Simulation summary

NaBa₂O in Cmme; r2SCAN+rVV10; T_lum (film thickness 10 nm) 81 %; energy width ΔE of the hyperbolic window 0.00 eV; average interband ε₂ between 800 and 2500 nm 14